DFT results

crystal  space group  case  functional  result
InAlPSb  #160  Sn on the P site, 1/7 substitution  PBE+D3  electronic DOS in a window of about ±0.4 eV centered on the Fermi energy 0.130 states/eV per atom
TaNb₃Mo₂(112̄0) slab  #164  6.8 Å slab  PBEsol  electronic DOS in a window of about ±0.2 eV centered on the Fermi energy 1.043 states/eV per atom
Hf2CN  P-3m1  (10-10) surface, 8.2 Å film  PBE  electronic DOS in a window of about ±0.2 eV centered on the Fermi energy 0.580 states/eV per atom
TaNbCN  #25  O on the N site, O doping level: 12.5%  r2SCAN  electronic DOS in a window of about ±0.4 eV centered on the Fermi energy 0.471 states/eV per atom